Computed values

crystal & symmetry & system & method & remark & result \\
\hline
bare β-Si3N4(10-10) & - & recoil ejection of N from the surface, kick along the outward normal to the N atom, which has 2 N-Si bonds to the surface and is outermost, 1.32 nm² cell at 0 K, one trajectory after a recoil of 10.2 eV & r2SCAN molecular dynamics & - & N kinetic energy perpendicular to the surface at 4.73 fs 7.79 eV; N kinetic energy perpendicular to the surface at 10.7 fs 4.18 eV; N kinetic energy perpendicular to the surface at 17.01 fs 3.02 eV; N kinetic energy perpendicular to the surface at 25.98 fs 2.09 eV; N kinetic energy perpendicular to the surface at 36.37 fs 1.52 eV; N kinetic energy perpendicular to the surface at 48.01 fs 1.18 eV \\
HI on I-precovered Mo(110) (6.2 I/nm²) & - & 1.12 nm² cell & rev-vdW-DF2 & - & q_Bader(ads) -0.12 e; work function change upon adsorption, ΔΦ -0.13 eV; wavenumber of the stiffest harmonic adsorbate mode 1319 cm^-1 \\
polar orthorhombic ZrO2 (space group Pca2_1) with 6.25% of the cations replaced by Y and 6.25% by Ta & - & (001) film at +2% biaxial strain, one quasi-random Zr28Y2Ta2O64 cell, uniform polarization reversal with the polar and spacer layers swapping roles & r2SCAN+rVV10 & - & volume per cation at the transition state 35.25 Å^3; theoretical bandgap energy (at the transition state) 4.28 eV \\
gas-phase dissociative ionization e⁻ + GaMe2(OMe) → GaMe2 + OCH3⁺ (rearranged) + 2 e⁻ & - & - & r2SCAN-D4//ωB97X-D3(BJ) & not checked against measurements & 0 K thermochemical threshold energy 11.29 eV \\
H3PO4-facilitated rupture of the Si–N linkage Si(OH)2-NH by H2O in a cyclic Si(OH)2NH(SiH2NH)3 cluster model of silicon nitride under aqueous conditions & - & 3 further explicit waters, etchant at 1 mol/L, associative path & LC-ωPBE-D3(BJ)/SMD//B3LYP-D4 & this method missed its lab check; ωB97M-V's Si-N barriers are far below those from measured etch rates & Gibbs free energy barrier at 25 °C (largest rise from the reactants or any preceding minimum) 47.6 kJ mol⁻¹; log10 of the Eyring rate constant per bond (s⁻¹) at 25 °C and 1 M etchant 4.5 \\
reaction Co(CH2CHCH2)(CO)3(g) + 2 SiH3N(CH3)2(g) → CoSi2(s) + CH3CHCH2(g) + 2 HN(CH3)2(g) + 3 CO(g) + 3/2 H2(g) & - & - & ωB97M-V with measured sublimation enthalpies and rev-vdW-DF2's formation energy of the solid & this method missed its lab check & ΔH_298K for the reaction -1.47 eV \\
(338)[1-10] symmetric tilt grain boundary in MoSi2 with the C11b structure & - & - & RPBE & not checked against measurements & ideal work of separation 2.61 J/m² \\
InGaZnO4 (amorphous, low density, 4.75 g/cm³) & - & O atom (bonded to 1 In, 1 Ga and 1 Zn at 1.85 to 2.05 Å), defect-free, quenched sample 6 & LAK on r2SCAN geometries & such values missed their lab check; a learned potential made the glass & oxygen-17 quadrupolar coupling C_Q 4.68 MHz \\
reaction Ta((CH3)3CN)(N(CH3)2)3(g) + 2 SiHCl3(g) → TaSi2(s) + CH3C(CH2)CH3(g) + 2 CH3NCH2(g) + 2 HCN(g) + 3/2 H2(g) + 6 HCl(g) & - & - & r2SCAN+rVV10//rev-vdW-DF2 & this method missed its lab check, putting depositions too far uphill & reaction energy from total electronic energies 12.24 eV; ΔrG at 200 °C, pi = 1 bar for every gas 4.65 eV; ΔrG at 300 °C, pi = 1 bar for every gas 3.30 eV; ΔrG at 400 °C, pi = 1 bar for every gas 1.95 eV \\
monoclinic HfO2 & #14 & H_i-Sr_Hf complex, net spin 1 μB at charge +2 and 0 μB at charge +1, in a metastable form at charge +1 & DD-r2SCAN + one-dimensional multiphonon theory with HSE06 coupling & the host also self-traps holes; from an extrapolated curve; such values missed their lab check badly, and real capture can be far faster & direct MPE hole capture cross section at 300 K (initial charge +1) 6.1e-17 cm² \\
(100) HfF4 surface & - & reaction Hf(Me2amd)2* + 2 F* → Hf vacancy + HfF2(Me2amd)2(g) (Me2amd = N,N'-dimethylacetamidinate) at a top Hf atom (originally bonded to 6 F), 1.52 nm² cell & r2SCAN+rVV10 & not checked against measurements; a state may be metastable & E_des(etch product) 4.56 eV \\
hydroxylated α-Al2O3(0001) (15.3 bridging OH/nm²) & - & C atom (in C5H5Ru; bonded to H, 2 C and Ru; one of 5 alike) of the adsorbed product of the step O-H* + RuCp2 → O-Ru(C5H5)* + CpH, coverage 0.73 per nm² & r2SCAN+rVV10 & the product may have lower forms & C–H bond length 1.08 angstrom; min. C-C bond distance 1.43 angstrom; d_max(C–C) 1.44 angstrom; C–Ru bond length 2.09 angstrom; z − z(top heavy atom of the adsorbate-free surface) 3.1 angstrom \\
low quartz (SiO2) & - & vanadium replacing silicon, charge -1, spin 1, about C2 symmetry, nucleus: O with 1 Si at 1.58 Å and 1 V at 1.86 Å, 1.86 Å from the atom with the most spin, mean of 4 alike & DD-PBE0 on HSE06 geometries & - & isotropic ¹⁷O hyperfine constant A_iso 3.63 MHz; electron–nuclear dipolar coupling constant T for ¹⁷O (A∥ = A_iso + 2T) 1.20 MHz; CQ(¹⁷O) -3.24 MHz; net spin within the atom's Voronoi cell 0.037 electrons \\
P42/nmc tetragonal Hf0.5Zr0.5O2:(La,F), La on 3.12% of cation sites, F on 1.56% of anion sites & - & stress-free, one quasi-random Zr16Hf15LaO63F cell & r2SCAN+rVV10 & this method missed its lab check; functionals disagree widely & one third of the trace of the static dielectric tensor at fixed strain 62.2; ε_min^S (static, smallest principal value) 18.6; ε2^S (static, ε1^S ≤ ε2^S ≤ ε3^S, principal values) 79.9; largest principal static εr at constant strain 88.1 \\
gaseous SiPh(OMe)3 & - & name: trimethoxy(phenyl)silane & r2SCAN-D4//ωB97X-D3(BJ) & not checked against measurements & vertical ionisation energy (VIE) 8.71 eV; AIE 8.44 eV \\
reaction Rh(hfac)(CO)2(g) + 15/2 H2O2(g) → Rh(s) + 2 CF2O(g) + 5 CO2(g) + 7 H2O(g) + 2 HF(g) & - & hfac: hexafluoroacetylacetonate & ωB97M(2) with measured sublimation enthalpies & the same calculation in ωB97M-V missed its lab check & ΔH_298K for the reaction -26.12 eV \\
aqueous cleavage of the Ti-N bond of Ti(OOH)(OH)2-NHTi(OH)3 (a cluster model of titanium nitride in peroxide) by H2O2 (keeping its O-O bond) & - & 3 further explicit waters, etchant at 1 mol/L, a path on which the metal first binds the new group & ωB97M-V/SMD//B3LYP-D4 & this method missed its lab check; the metal has fewer neighbors than in many solids, so may react far more easily than its film; the metal may hold too few waters; ωB97M-V's barriers on metals are below measured ones; forms with a further bridge, which can be much lower, were left out & gas-phase electronic contribution to ΔG‡ at 25 °C -19.4 kJ mol⁻¹; ΔΔG‡_solv (continuum model, 25 °C) 13.5 kJ mol⁻¹; zero-point component ΔE_ZPE of the Gibbs activation energy at 25 °C 6.5 kJ mol⁻¹; finite-temperature enthalpy correction to the Gibbs free energy barrier (without ZPVE) at 25 °C 0.4 kJ mol⁻¹; -TΔS term in the Gibbs free energy barrier at 25 °C 53.2 kJ mol⁻¹ \\
Ti2AlN & #194 & neutral V_Ti center, removed Ti referred to the pure element & r2SCAN+rVV10 on rescaled r2SCAN geometries & not checked against measurements & ΔEf 3.79 eV \\
ZrAl & #63 & antisite mixing between the sublattices, long-range order parameter 0.75, where 1 is ordered and 0 random & PBEsol & a cell changed shape, which a film might not allow & g(EF), electronic density of states per atom at the Fermi level 0.73 states/(eV atom); excess energy per atom over the defect-free crystal 0.113 eV/atom \\
hydroxylated monoclinic ZrO2(-111) with 4.5 bridging OH nm⁻² & - & reaction C6H6N* + H2O → aniline + OH* at a full inhibitor layer of aniline (bound by aniline + OH* → C6H6N* + H2O; 2.3 per nm²), 1.33 nm² cell & r2SCAN+rVV10 & - & product-state length of the newly formed O–Zr bond 2.21 angstrom \\
SiMe2Cl2 adsorbed on TiN(111), with a full layer of NH in the places of the next N & - & coverage 1.08 per nm², intact & r2SCAN+rVV10 & an idealized termination & substrate deformation energy E_def,sub 0.04 eV; adsorbate distortion energy 0.00 eV; adsorbate-surface interaction energy relative to the deformed fragments -0.51 eV; ΔEc,nl on adsorption (nonlocal dispersion term) -0.35 eV \\
gas-phase reaction GeMe(NH2)3 → GeMe(NH2)2 + NH2 & - & - & ωB97M(2)//PBE0-D3(BJ) & not checked against measurements & bond dissociation enthalpy, ΔH_298 376.1 kJ mol⁻¹ \\
reaction BC* → B* + C* on Si-terminated C54-TiSi2(111) & - & - & harmonic transition-state theory on r2SCAN+rVV10//rev-vdW-DF2 & the same calculation in rev-vdW-DF2 missed its lab check on barriers; the surface itself rearranges; the saddle has no imaginary mode on a rigid slab & common logarithm of the rate constant of the back reaction in s⁻¹ per site, at 300 °C and unit coverages 2.8 \\
Ca/Hf co-substituted wurtzite AlN with cation-site fractions of 4.17% Ca and 4.17% Hf & - & stress-free, one quasi-random Al44Ca2Hf2N48 cell, lowest unconstrained path found for polarization reversal in 48 formula units & LDA & not checked against measurements & polarization switching barrier 80.5 meV per formula unit \\
atomic H adsorbed on bare zinc-blende ZnS(110) & - & coverage 0.82 per nm² & r2SCAN+rVV10 & a bond of the surface opens & substrate deformation energy E_def,sub 2.35 eV; adsorbate-surface interaction energy relative to the deformed fragments -3.00 eV; ΔEc,nl on adsorption (nonlocal dispersion term) 0.01 eV; change in vibrational zero-point energy (ZPE) due to adsorption 0.23 eV; maximum adsorbate vibrational wavenumber (harmonic approximation) 2632 cm^-1 \\
Ir(CH2CHCH) on Ir(211) & - & - & RPBE//rev-vdW-DF2 & the same calculation in rev-vdW-DF2 missed its lab check & formation energy with Ir(s), CH4(g) and H2(g) as reference states 2.95 eV \\
stack of MoS2, WS2 and WS2 (bottom to top) in AbA BaB CbC stacking & - & sites lettered from the bottom, anions in capitals, strained to a common lattice & LDA & not checked against measurements; the LDA lacks long-range dispersion & Eb per interface 12.44 meV Å⁻² \\
reaction Cu(acac)2* → Cu(acac)* + acac* on Al-terminated θ-CuAl2(001) precovered with 5.5 C2H5 per nm² & - & 1.83 nm² cell, acac: acetylacetonate & RPBE//rev-vdW-DF2 & the surface itself rearranges; the layer rearranges into a higher form than its reference, and a lower one may exist; getting through the layer probably has a higher barrier; it binds differently on the clean surface; the clean surface's value is doubtful & difference in gas-referenced transition-state energy between the covered and clean surfaces (covered − clean) 5.26 eV \\
amorphous mixed oxide of indium, gallium and zinc in the atomic proportions 2:1:1 & - & In atom (bonded to 5 O at 2.03 to 2.22 Å), defect-free, quenched sample 1 & r2SCAN with semicore states & such values missed their lab check, which had only other elements; a learned potential made the glass & ¹¹⁵In NMR quadrupolar coupling parameter C_Q -204 MHz \\
cubic Y2O3 & Ia-3 & F on O's site next to interstitial H, charge 0 & r2SCAN & such values missed their lab check & initial-state shift in O 1s core-electron binding energy (ΔCEBE) from its perfect-crystal value, for a single atom 1.9 Å from the defect center -0.12 eV; initial-state shift in O 1s core-electron binding energy (ΔCEBE) from its perfect-crystal value, for a single atom 2.2 Å from the defect center -0.07 eV; initial-state shift in O 1s core-electron binding energy (ΔCEBE) from its perfect-crystal value, for a single atom 2.7 Å from the defect center -0.09 eV; initial-state shift in O 1s core-electron binding energy (ΔCEBE) from its perfect-crystal value, for a single atom 4.3 Å from the defect center -0.14 eV; initial-state shift in O 1s core-electron binding energy (ΔCEBE) from its perfect-crystal value, for a single atom 4.4 Å from the defect center -0.14 eV; initial-state O 1s BE shift vs. pristine bulk (one atom at 4.5 Å from the defect center, lower-valued of 2 distinct environments there) -0.21 eV \\
polar Pca2₁ Hf0.5Zr0.5O2 containing Sc on 6.25% of cation sites together with compensating O-site vacancies on 1.56% of O sites & - & (111) film at -2% biaxial strain, one quasi-random Hf15Zr15Sc2O63 cell, uniform polarization reversal with the polar and spacer layers swapping roles & HSE06 on r2SCAN+rVV10 geometries & - & theoretical bandgap energy (at the transition state) 5.38 eV \\
a single Pt adatom on bare GaN(10-10) & - & - & transition-state theory on HSE06//r2SCAN+rVV10 with r2SCAN+rVV10's prefactor & the same calculation in r2SCAN+rVV10 missed its lab check on barriers & single-path hopping rate in the most favorable direction at 25 °C 0.00074 s⁻¹; single-path hopping rate in the most favorable direction at 100 °C 1.0 s⁻¹; single-path hopping rate in the most favorable direction at 250 °C 3800 s⁻¹; single-path hopping rate in the most favorable direction at 400 °C 360000 s⁻¹ \\